Calculated properties

SevenNet-0 (machine-learned potential) predicts that the (100) surface of ordered SrMg0.5Zn0.5Bi2 in I-4m2, No. 119 (6.8 Å thick film) has a surface energy per unit area of 0.38 J m⁻².
r2SCAN gives the (100) surface of HgZn2SSe2 in I-4m2, No. 119 (6.0 Å thick film) a surface energy per unit area of 0.38 J m⁻².
r2SCAN+D3(BJ) gives the (110) surface of ordered MgZr0.5Ti0.5 in P4mm, No. 99 (8.4 Å thick film) a surface energy per unit area of 1.58 J m⁻².
r2SCAN predicts that the (100) surface of TiMo2Al2 in P4/mbm, No. 127 (10.1 Å thick film) has a surface energy per unit area of 2.82 J m⁻².
PBEsol predicts that the (010) surface of Hf3Rh2CuGaAl2 in Amm2 (12.4 Å film) has a surface energy per unit area of 2.37 J m⁻².
r2SCAN+rVV10+SOC gives the (101) surface of Hf2Au2In in P4_2/mnm, No. 136 (10.2 Å thick film) (remark: doubtful: it includes the strain energy of another functional's geometry) a surface energy per unit area of 1.85 J m⁻².
r2SCAN predicts that the (100) surface of Ga3NPAs in Imm2, No. 44 (7.4 Å thick film) has a surface energy per unit area of 0.72 J m⁻².
r2SCAN predicts that the (100) surface of HfAu5 in C2/m, No. 12 (17.6 Å thick film) has a surface energy per unit area of 1.11 J m⁻².